Relaxed structures from a DFT study of one CO molecule on free-standing monolayer h-BN with a 16-atom hole (four rings, fused as in pyrene) whose 10 rim atoms each carry one H; the relaxed defect's two sides differ

They can include metastable forms, forms that only their symmetry keeps from distorting, and reference structures, such as a clean host or a free molecule. Many lattices were held, and may come from another functional. Learned potentials proposed many of the starting structures, and made any amorphous part.

A sheet (56 B, 1 C, 10 H, 56 N and 1 O atoms), relaxed in r2SCAN+rVV10:
124
Lattice="19.9864 0 0 -9.9932 17.3087 0 0 0 14" pbc="T T F"
H 0.615 3.016 6.215
H 2.144 1.893 6.288
H 18.121 3.016 6.296
N -1.873 4.022 6.344
N 0.621 4.023 6.263
B -0.625 4.708 6.336
B 1.872 4.69 6.348
B 4.39 0.38 6.449
N 4.39 1.813 6.424
B 3.152 2.532 6.355
N 3.132 3.96 6.373
N 1.879 6.136 6.428
N -0.624 6.151 6.424
H -6.661 17.132 6.396
B 5.641 2.536 6.494
N 5.63 3.973 6.506
B 4.378 4.692 6.461
B 16.867 4.689 6.491
N -3.125 6.134 6.528
N 4.376 6.132 6.511
B -1.874 6.859 6.496
B 0.627 6.86 6.456
B 3.124 6.854 6.502
N -1.875 8.301 6.548
N 0.627 8.301 6.529
N -4.378 16.96 6.536
B 6.874 0.365 6.572
N 6.879 1.808 6.556
B 8.128 2.528 6.613
N 8.124 3.969 6.619
N 15.612 3.961 6.608
B 6.877 4.693 6.578
N 6.873 6.133 6.612
N 14.365 6.13 6.636
B 5.623 6.853 6.591
B 15.616 6.853 6.596
N -4.373 8.295 6.618
N 3.125 8.296 6.575
B -3.123 9.018 6.597
B -0.624 9.019 6.561
B 1.875 9.018 6.582
B 4.372 9.016 6.65
N -3.124 10.459 6.626
N -0.625 10.461 6.611
N 1.874 10.459 6.648
B -1.874 11.181 6.626
B 0.624 11.18 6.65
N -1.875 12.623 6.644
B -3.125 13.344 6.64
N -5.577 14.76 6.626
N -3.12 14.788 6.62
H -6.449 15.264 6.623
B -4.372 15.507 6.591
B -1.873 15.507 6.64
N -1.874 16.952 6.628
B 9.37 0.362 6.673
N 9.372 1.805 6.665
H 16.628 1.942 6.726
B 10.62 2.525 6.705
B 15.589 2.54 6.716
N 10.62 3.967 6.696
N 13.117 3.967 6.705
B 9.372 4.689 6.666
B 11.868 4.688 6.7
B 14.364 4.69 6.651
N 9.37 6.13 6.682
N 11.868 6.129 6.694
B 10.619 6.849 6.703
B 13.118 6.85 6.675
B 8.121 6.851 6.67
N 5.622 8.294 6.654
N 8.12 8.291 6.717
N 10.619 8.29 6.73
N 13.117 8.291 6.691
B 6.87 9.014 6.723
B 11.869 9.007 6.728
B 14.366 9.015 6.665
N -5.624 10.457 6.683
N 4.372 10.456 6.723
B -4.372 11.179 6.658
B 3.121 11.178 6.717
B 13.114 11.175 6.73
N -6.884 12.623 6.743
N -4.373 12.618 6.66
N 0.622 12.622 6.693
B -5.622 13.343 6.678
B -0.626 13.343 6.672
N -0.626 14.786 6.681
B 0.622 15.506 6.731
N 0.623 16.949 6.729
B 11.866 0.36 6.778
N 11.867 1.804 6.755
N 14.368 1.809 6.812
B 13.113 2.526 6.758
B 9.368 9.008 6.752
N 9.368 10.449 6.808
N 11.868 10.449 6.759
N 6.871 10.455 6.798
B 5.62 11.177 6.802
B 8.12 11.173 6.848
B 10.618 11.158 6.812
N 3.119 12.617 6.781
B 1.871 13.341 6.754
B 11.859 13.321 6.825
N 1.868 14.783 6.784
B 14.364 0.358 6.911
N 5.619 12.615 6.884
N 8.13 12.618 6.933
N 10.618 12.604 6.864
B 4.366 13.337 6.867
B 9.377 13.316 6.933
H -8.174 14.515 6.864
N 4.355 14.774 6.923
B 3.116 15.503 6.858
N 3.117 16.949 6.853
B 6.867 13.341 6.974
H 9.425 14.509 6.98
B 5.603 15.494 7.032
H 16.433 0.115 7.112
C 19.391 0.829 7.097
N 6.819 14.756 7.09
N 5.571 16.919 7.056
H 7.693 15.254 7.164
O 9.16 17.266 7.785

A sheet (56 B, 1 C, 10 H, 56 N and 1 O atoms), relaxed in r2SCAN+rVV10:
124
Lattice="19.9864 0 0 -9.9932 17.3087 0 0 0 14" pbc="T T F"
H 16.611 1.947 6.062
B 15.579 2.543 6.148
H 18.117 3.014 6.116
H 16.442 0.113 6.172
B 14.362 0.357 6.244
N 14.358 1.81 6.21
H 0.626 3.006 6.237
N -1.87 4.02 6.17
N 15.604 3.968 6.19
B 16.864 4.691 6.207
N 5.577 16.918 6.224
N 11.862 1.804 6.336
B 13.106 2.527 6.278
N 0.621 4.013 6.276
N 13.111 3.969 6.292
B -0.624 4.702 6.251
B 14.357 4.693 6.264
N -3.127 6.135 6.281
N -0.625 6.146 6.32
N 14.361 6.132 6.314
B -1.875 6.857 6.326
B 15.613 6.853 6.324
N 6.828 14.764 6.33
H 7.702 15.263 6.295
B 5.608 15.498 6.302
N 3.117 16.948 6.315
B 9.368 0.361 6.442
B 11.864 0.359 6.351
N 9.369 1.804 6.434
B 10.617 2.525 6.387
N 3.126 3.953 6.448
N 10.616 3.967 6.39
B 1.87 4.684 6.379
B 9.369 4.688 6.433
B 11.863 4.689 6.354
N 1.875 6.13 6.408
N 9.368 6.13 6.444
N 11.865 6.13 6.381
B 10.616 6.849 6.427
B 0.624 6.855 6.383
B 3.12 6.85 6.448
B 13.114 6.851 6.37
N -4.375 8.295 6.384
N -1.876 8.298 6.385
N 0.625 8.297 6.42
N 13.115 8.291 6.416
B -3.124 9.016 6.406
B -0.626 9.017 6.418
B 1.872 9.016 6.45
B 14.364 9.014 6.424
N -0.626 10.458 6.45
N 3.119 12.618 6.444
N 5.622 12.619 6.436
B 1.871 13.341 6.439
B 4.368 13.339 6.415
B 6.871 13.347 6.413
N 1.868 14.783 6.411
N 4.358 14.776 6.361
B 0.622 15.505 6.428
B 3.117 15.503 6.361
N 0.622 16.948 6.408
B 6.872 0.364 6.512
N 4.384 1.81 6.532
N 6.876 1.806 6.501
H 2.133 1.888 6.514
B 3.145 2.526 6.499
B 5.637 2.533 6.508
B 8.125 2.526 6.467
N 5.625 3.97 6.491
N 8.121 3.968 6.463
B 4.374 4.687 6.47
B 6.874 4.691 6.478
N 4.372 6.128 6.465
N 6.87 6.131 6.474
B 5.62 6.851 6.474
B 8.119 6.851 6.465
N 3.122 8.293 6.461
N 5.62 8.293 6.476
N 8.118 8.291 6.473
N 10.616 8.29 6.453
B 4.37 9.015 6.472
B 6.869 9.014 6.476
B 9.366 9.008 6.473
B 11.867 9.007 6.454
N 9.367 10.45 6.49
N 11.866 10.449 6.492
N -5.625 10.456 6.473
N -3.125 10.457 6.452
N 1.872 10.457 6.461
N 4.372 10.457 6.47
N 6.871 10.457 6.473
B -4.373 11.177 6.48
B -1.875 11.179 6.462
B 0.623 11.178 6.458
B 3.121 11.178 6.461
B 5.62 11.179 6.463
B 8.12 11.176 6.479
B 10.617 11.159 6.507
B 13.113 11.174 6.504
N -6.883 12.62 6.545
N -4.373 12.616 6.516
N -1.875 12.621 6.483
N 0.622 12.62 6.46
N 8.132 12.623 6.468
N 10.617 12.605 6.537
B -5.62 13.34 6.548
B -3.125 13.342 6.507
B -0.627 13.342 6.471
B 9.377 13.32 6.515
H 9.425 14.515 6.537
N -3.12 14.786 6.52
N -0.626 14.785 6.467
B -1.874 15.505 6.491
N -4.379 16.958 6.548
N -1.875 16.95 6.485
B 4.385 0.377 6.56
B 11.858 13.32 6.563
H -8.176 14.515 6.596
N -5.575 14.757 6.576
H -6.447 15.26 6.595
B -4.371 15.504 6.55
H -6.667 17.13 6.587
O 19.15 0.551 6.87
C 19.48 0.338 7.938

A sheet (56 B, 1 C, 10 H, 56 N and 1 O atoms), relaxed in r2SCAN+rVV10:
124
Lattice="19.9864 0 0 -9.9932 17.3087 0 0 0 14" pbc="T T F"
O -0.331 0.617 6.182
C 18.973 0.093 6.923
H 0.632 3.014 6.862
H 18.112 3.014 6.939
N 0.625 4.02 6.931
H 2.144 1.889 7.004
N -1.872 4.02 6.987
B -0.622 4.704 6.995
B 1.875 4.687 7.033
B 4.39 0.376 7.145
N 4.391 1.809 7.12
B 3.153 2.527 7.057
N 3.133 3.956 7.067
B 16.867 4.686 7.127
N -0.622 6.146 7.093
N 1.88 6.131 7.119
B 0.629 6.856 7.138
H -6.661 17.128 7.099
B 6.875 0.361 7.247
N 6.881 1.804 7.231
B 5.642 2.532 7.18
N 5.631 3.969 7.193
N 15.612 3.958 7.227
B 4.38 4.688 7.154
N -3.124 6.131 7.174
N 4.377 6.128 7.206
B 15.617 6.849 7.246
B -1.872 6.855 7.159
B 3.126 6.85 7.198
N -1.873 8.296 7.22
N 0.628 8.296 7.214
B -0.623 9.015 7.239
N -4.377 16.956 7.222
B 9.371 0.357 7.326
N 9.374 1.8 7.314
H 16.626 1.934 7.314
B 8.13 2.523 7.275
B 10.622 2.52 7.342
B 15.59 2.534 7.322
N 8.125 3.965 7.283
N 10.621 3.963 7.333
N 13.118 3.962 7.329
B 6.879 4.689 7.257
B 9.374 4.685 7.32
B 11.869 4.684 7.334
B 14.364 4.686 7.279
N 6.875 6.129 7.294
N 9.372 6.126 7.345
N 11.87 6.125 7.339
N 14.366 6.126 7.277
B 5.624 6.849 7.283
B 8.123 6.847 7.348
B 13.119 6.846 7.325
N -4.372 8.291 7.282
N 3.126 8.291 7.271
N 5.624 8.29 7.35
B -3.122 9.014 7.268
B 1.876 9.014 7.273
B 4.374 9.012 7.347
B 14.367 9.011 7.335
N -3.123 10.455 7.302
N -0.624 10.456 7.29
N 1.875 10.454 7.336
B -4.371 11.175 7.339
B -1.873 11.177 7.304
B 0.625 11.175 7.331
N -4.372 12.614 7.346
N -1.874 12.618 7.321
B -3.123 13.34 7.321
B -0.625 13.339 7.343
N -5.576 14.756 7.325
N -3.119 14.784 7.299
N -0.625 14.782 7.345
H -6.447 15.259 7.328
B -4.371 15.502 7.279
B -1.872 15.503 7.31
N -1.872 16.947 7.295
B 11.868 0.355 7.41
N 11.869 1.8 7.382
N 14.37 1.805 7.425
B 13.115 2.522 7.378
B 10.621 6.845 7.364
N 8.121 8.287 7.404
N 10.62 8.286 7.405
N 13.118 8.287 7.354
B 6.872 9.01 7.416
B 9.369 9.003 7.439
B 11.87 9.003 7.405
N 11.869 10.445 7.448
N -5.622 10.453 7.363
N 4.374 10.452 7.418
B 3.123 11.173 7.406
B 13.116 11.171 7.419
N -6.882 12.618 7.44
N 0.624 12.617 7.367
B -5.62 13.339 7.373
B 1.872 13.337 7.423
N 1.869 14.779 7.438
B 0.624 15.501 7.385
N 0.625 16.945 7.374
B 14.367 0.354 7.532
N 9.369 10.445 7.503
N 6.873 10.451 7.492
B 5.621 11.174 7.495
B 8.121 11.169 7.544
B 10.62 11.153 7.508
N 3.12 12.613 7.459
B 4.368 13.333 7.539
B 11.861 13.316 7.529
B 3.118 15.499 7.502
N 3.12 16.945 7.481
N 5.621 12.611 7.57
N 8.132 12.615 7.63
N 10.62 12.599 7.567
B 9.379 13.311 7.639
H -8.171 14.51 7.572
N 4.356 14.771 7.577
H 16.441 0.104 7.741
B 6.869 13.339 7.658
H 9.427 14.505 7.697
B 5.604 15.492 7.681
N 5.573 16.916 7.684
N 6.82 14.755 7.756
H 7.688 15.264 7.818

A sheet (56 B, 10 H and 56 N atoms), relaxed in r2SCAN+rVV10:
122
Lattice="19.9864 0 0 -9.9932 17.3087 0 0 0 14" pbc="T T F"
H 16.441 0.11 6.743
H 16.615 1.948 6.66
B 14.363 0.355 6.82
N 14.361 1.809 6.798
B 15.581 2.543 6.752
H 18.119 3.012 6.822
N 15.608 3.967 6.819
N 5.577 16.915 6.79
B 11.866 0.358 6.947
N 11.865 1.803 6.933
B 13.109 2.526 6.874
N -1.867 4.019 6.86
N 13.113 3.968 6.898
B -0.621 4.701 6.948
B 14.36 4.693 6.885
B 16.868 4.691 6.863
N -3.123 6.134 6.933
N 14.364 6.132 6.946
N 4.36 14.774 6.943
N 6.829 14.761 6.914
H 7.705 15.26 6.89
B 3.119 15.501 6.949
B 5.61 15.495 6.878
N 3.118 16.946 6.897
B 10.619 2.524 6.997
H 0.629 3.004 6.985
N 0.624 4.012 6.998
N 10.619 3.966 7.003
B 11.866 4.689 6.967
N -0.622 6.145 6.995
N 11.868 6.129 7.005
B -1.872 6.856 6.987
B 13.117 6.85 7.002
B 15.616 6.853 6.968
N -4.371 8.294 7.034
N -1.873 8.298 7.039
N 5.624 12.617 7.039
B 4.371 13.337 7.011
B 6.874 13.345 7.016
N 1.87 14.782 7.015
B 0.624 15.504 7.045
N 0.624 16.947 7.018
B 9.371 0.36 7.072
N 9.373 1.803 7.058
B 8.129 2.526 7.109
N 8.125 3.967 7.099
B 1.873 4.683 7.084
B 6.878 4.691 7.128
B 9.372 4.688 7.058
N 1.879 6.129 7.091
N 4.376 6.127 7.133
N 6.874 6.13 7.119
N 9.371 6.129 7.072
B 3.124 6.849 7.117
B 8.122 6.85 7.102
B 10.62 6.848 7.056
B 0.628 6.854 7.056
B 5.624 6.85 7.126
N 0.628 8.296 7.08
N 3.126 8.292 7.116
N 5.624 8.292 7.12
N 8.121 8.291 7.11
N 10.62 8.289 7.092
N 13.118 8.291 7.061
B -3.121 9.016 7.061
B -0.622 9.016 7.073
B 1.876 9.015 7.101
B 4.374 9.014 7.114
B 6.872 9.014 7.113
B 9.37 9.007 7.112
B 11.87 9.007 7.101
B 14.367 9.013 7.078
N 9.37 10.449 7.129
N 11.87 10.448 7.148
N -5.621 10.455 7.14
N -3.121 10.456 7.112
N -0.623 10.458 7.099
N 1.876 10.456 7.099
N 4.375 10.456 7.099
N 6.875 10.456 7.102
B -1.872 11.178 7.118
B 0.626 11.178 7.098
B 3.124 11.177 7.086
B 5.623 11.178 7.083
B 8.123 11.175 7.108
N -1.872 12.62 7.142
N 0.625 12.62 7.091
N 3.122 12.617 7.051
N 8.135 12.623 7.09
B -0.623 13.341 7.114
B 1.874 13.34 7.052
B 9.38 13.32 7.148
N -0.623 14.784 7.105
N -1.871 16.949 7.141
B 6.876 0.363 7.19
N 4.389 1.81 7.246
N 6.881 1.805 7.17
B 3.149 2.526 7.221
B 5.641 2.533 7.193
N 3.13 3.952 7.153
N 5.63 3.97 7.163
B 4.378 4.686 7.151
B -4.369 11.176 7.15
B 10.62 11.158 7.156
B 13.117 11.173 7.174
N -6.88 12.619 7.23
N -4.369 12.615 7.198
N 10.62 12.605 7.188
B -5.617 13.339 7.246
B -3.121 13.341 7.183
B 11.861 13.319 7.235
H 9.427 14.515 7.167
N -3.115 14.785 7.202
B -1.87 15.504 7.15
B 4.391 0.377 7.286
H 2.138 1.888 7.259
H -8.172 14.513 7.272
N -5.57 14.755 7.297
H -6.442 15.259 7.33
B -4.366 15.503 7.256
N -4.374 16.958 7.256
H -6.659 17.13 7.34

A sheet (56 B, 10 H and 56 N atoms), relaxed in r2SCAN+rVV10:
122
Lattice="19.9864 0 0 -9.9932 17.3087 0 0 0 14" pbc="T T F"
H 0.63 3.012 6.645
H 2.142 1.888 6.735
H 18.115 3.013 6.68
N -1.87 4.02 6.714
N 0.624 4.019 6.687
B -0.622 4.705 6.727
N 4.389 1.81 6.842
B 3.151 2.528 6.785
N 3.132 3.956 6.795
B 1.875 4.688 6.768
B 16.867 4.689 6.818
N -0.622 6.148 6.801
N 1.88 6.133 6.834
B -1.872 6.858 6.849
B 0.628 6.857 6.846
H -6.662 17.129 6.826
B 4.389 0.377 6.865
N 6.88 1.806 6.934
B 5.641 2.533 6.891
N 5.63 3.971 6.899
N 15.61 3.962 6.895
B 4.379 4.689 6.867
B 6.878 4.691 6.948
B 14.363 4.69 6.936
N -3.124 6.134 6.855
N 4.376 6.129 6.911
N 14.365 6.13 6.932
B 3.125 6.852 6.903
B 15.617 6.852 6.91
N -4.372 8.294 6.941
N -1.873 8.299 6.902
N 0.628 8.298 6.912
B -3.122 9.017 6.94
B -0.623 9.017 6.929
N -4.377 16.958 6.931
B 6.875 0.363 6.951
B 9.371 0.36 7.013
N 9.373 1.803 6.997
N 11.868 1.803 7.041
H 16.624 1.94 6.963
B 8.129 2.526 6.965
B 10.621 2.523 7.011
B 13.113 2.525 7.026
B 15.588 2.539 6.971
N 8.125 3.967 6.967
N 10.621 3.966 6.998
N 13.117 3.966 6.982
B 9.373 4.687 6.991
B 11.868 4.687 6.99
N 6.874 6.13 6.98
N 9.371 6.128 7.009
N 11.869 6.128 6.991
B 8.122 6.849 7.019
B 10.62 6.848 7.018
B 13.118 6.849 6.974
B 5.624 6.851 6.974
N 3.126 8.293 6.967
N 5.624 8.292 7.03
N 13.118 8.29 6.997
B 1.876 9.016 6.968
B 4.373 9.014 7.03
B 11.87 9.006 7.046
B 14.367 9.014 6.985
N -5.622 10.456 7.016
N -3.123 10.457 6.977
N -0.624 10.458 6.977
N 1.875 10.456 7.026
B -4.371 11.177 7.007
B -1.873 11.179 6.989
B 0.625 11.178 7.019
N -4.371 12.616 7.022
N -1.874 12.621 7.011
B -5.619 13.341 7.043
B -3.123 13.342 7.009
B -0.625 13.341 7.033
N -5.575 14.758 7.01
N -3.118 14.786 6.995
N -0.624 14.784 7.036
H -6.447 15.261 7.01
B -4.37 15.505 6.976
B -1.872 15.505 7.006
N -1.873 16.95 6.991
B 11.868 0.358 7.073
B 14.367 0.357 7.148
N 14.368 1.808 7.057
N 8.121 8.289 7.066
N 10.62 8.289 7.052
B 6.872 9.012 7.081
B 9.369 9.006 7.088
N 9.37 10.447 7.142
N 11.869 10.447 7.087
N 4.374 10.454 7.09
N 6.874 10.453 7.143
B 3.123 11.176 7.082
B 5.622 11.176 7.149
B 10.62 11.156 7.143
B 13.116 11.173 7.066
N -6.881 12.62 7.092
N 0.624 12.619 7.052
N 3.121 12.615 7.126
B 1.873 13.339 7.098
N 1.87 14.782 7.11
B 0.624 15.504 7.066
N 0.625 16.947 7.053
N 3.12 16.947 7.127
B 8.122 11.172 7.179
N 5.622 12.614 7.206
N 8.133 12.618 7.246
N 10.621 12.602 7.198
B 4.369 13.336 7.184
B 11.861 13.319 7.171
H -8.171 14.512 7.215
N 4.358 14.774 7.207
B 3.118 15.502 7.151
H 16.443 0.116 7.278
B 6.871 13.342 7.263
B 9.38 13.315 7.259
H 9.43 14.509 7.313
N 6.825 14.76 7.319
B 5.608 15.496 7.267
N 5.578 16.92 7.253
H 7.701 15.259 7.355

A sheet (56 B, 10 H and 56 N atoms), relaxed in r2SCAN+rVV10:
122
Lattice="19.9864 0 0 -9.9932 17.3087 0 0 0 14" pbc="T T F"
H 2.146 1.891 6.594
H 0.63 3.014 6.573
N 0.622 4.021 6.618
N 4.391 1.812 6.739
B 3.153 2.53 6.67
H 18.11 3.013 6.674
N -1.873 4.02 6.7
N 3.132 3.959 6.7
B -0.625 4.706 6.683
B 1.874 4.69 6.685
H -6.658 17.13 6.694
B 4.39 0.379 6.76
B 5.641 2.536 6.817
N 5.63 3.973 6.831
B 4.378 4.691 6.787
B 16.865 4.689 6.825
N -3.126 6.134 6.848
N -0.624 6.149 6.753
N 1.879 6.135 6.756
N 4.376 6.132 6.837
B -1.874 6.859 6.818
B 0.627 6.859 6.781
B 3.124 6.854 6.827
N 0.626 8.3 6.849
B 6.874 0.365 6.898
N 6.879 1.808 6.883
B 8.127 2.528 6.94
N 8.123 3.969 6.944
N 15.61 3.962 6.933
B 6.877 4.694 6.902
N 6.873 6.133 6.934
B 5.623 6.854 6.914
B 15.615 6.853 6.912
N -4.373 8.295 6.932
N -1.875 8.3 6.865
N 3.125 8.296 6.896
B -3.123 9.018 6.913
B -0.624 9.019 6.879
B 1.875 9.018 6.903
N -3.124 10.459 6.943
N -0.625 10.46 6.929
B -1.875 11.181 6.946
N -3.12 14.788 6.946
H -6.449 15.264 6.95
B -4.372 15.507 6.915
N -4.377 16.96 6.857
B 9.369 0.362 7.004
N 9.371 1.805 6.995
H 16.625 1.942 7.042
B 10.619 2.525 7.032
B 15.588 2.54 7.034
N 10.619 3.968 7.018
N 13.116 3.967 7.025
B 9.371 4.689 6.988
B 11.867 4.689 7.019
B 14.362 4.691 6.971
N 9.37 6.13 7.001
N 11.868 6.13 7.012
N 14.364 6.131 6.952
B 10.619 6.849 7.021
B 8.121 6.852 6.99
B 13.117 6.85 6.991
N 5.622 8.294 6.974
N 8.119 8.292 7.036
N 10.618 8.291 7.048
N 13.117 8.292 7.006
B 4.372 9.016 6.971
B 6.87 9.015 7.042
B 11.869 9.008 7.046
B 14.365 9.015 6.981
N -5.624 10.457 7.001
N 1.873 10.458 6.97
N 4.372 10.456 7.047
B -4.372 11.179 6.977
B 0.624 11.18 6.972
B 3.121 11.178 7.042
N -4.373 12.618 6.982
N -1.875 12.623 6.966
N 0.622 12.621 7.018
B -5.622 13.343 7.003
B -3.125 13.344 6.964
B -0.626 13.343 6.998
N -5.577 14.76 6.953
N -0.626 14.786 7.01
B -1.873 15.507 6.969
N -1.874 16.952 6.959
B 11.865 0.36 7.104
N 11.866 1.805 7.081
N 14.366 1.81 7.126
B 13.112 2.527 7.078
B 9.368 9.008 7.071
N 9.368 10.449 7.129
N 11.868 10.45 7.08
N 6.872 10.455 7.117
B 5.62 11.178 7.124
B 10.618 11.158 7.136
B 13.114 11.175 7.052
N -6.883 12.623 7.07
N 3.118 12.617 7.108
B 1.871 13.341 7.081
N 1.867 14.783 7.112
B 0.622 15.505 7.061
N 0.623 16.949 7.06
B 14.364 0.358 7.217
B 8.12 11.174 7.168
N 5.619 12.615 7.206
N 10.619 12.604 7.195
B 4.366 13.337 7.189
B 11.86 13.321 7.159
H -8.171 14.514 7.205
N 4.355 14.775 7.24
B 3.115 15.503 7.179
N 3.117 16.949 7.173
N 8.131 12.619 7.254
B 6.868 13.342 7.285
B 9.378 13.316 7.268
H 9.428 14.51 7.332
B 5.603 15.496 7.328
N 5.573 16.919 7.34
H 16.437 0.115 7.38
N 6.82 14.759 7.379
H 7.695 15.257 7.427
